Simulation summary

According to DFT (PBEsol), Sc₂GeSe (space group R3̄m, no. 166) (remark: without LO-TO splitting) has an ω_max(Γ) of 259 cm^-1.

At the BEEF-vdW level, AgAuRb₂Se₂ (space group C2/m, no. 12) (remark: without LO-TO splitting) shows an ω_max(Γ) of 234 cm^-1.

At the GAM level, Zn4SSe2Te (space group P-4m2) (remark: without LO-TO splitting) shows an ω_max(Γ) of 259 cm^-1.

According to SOGGA, AlB₂P₃ (space group P3m1, no. 156) (under 8 GPa pressure) (remark: without LO-TO splitting) has an ω_max(Γ) of 778 cm^-1.

At the Stillinger-Weber (force field) level, Hg₂Cd₃S₅ (space group I4̄m2, no. 119) (remark: without LO-TO splitting) shows an ω_max(Γ) of 379 cm^-1.

At the r2SCAN meta-GGA level, BiIn₆SbTe₄ (space group C2/m, no. 12) (remark: without LO-TO splitting) shows an ω_max(Γ) of 124 cm^-1.

At the DFT (PBEsol) level, Cd₃Ir₂ (space group P3̄m1, no. 164) (using the Ir₂In₃ cell parameters) (remark: without LO-TO splitting) shows an ω_max(Γ) of 220 cm^-1.

According to HSE12s, AlSnMn (space group P4₂/mmc, no. 131) (using the MnGaAl cell parameters) (remark: doubtful; without LO-TO splitting) has an ω_max(Γ) of 346 cm^-1.